Sr2CuF6 (Cmce)
functional: DFT-PBEsol
calculated E_gap: 1.36 eV